Computed values

DFT-r2SCAN run on RuCoSb4 (C2/m, #12) finished: magnetic moment = 0.00 μB per atom
r2SCAN+U run on FeKSi2O6 (C2, #5) finished: calculated band gap = 3.54 eV